Calculated properties

BeSe3Te2Zn4 in #44 by PBEsol -> m_e* 0.12 m_0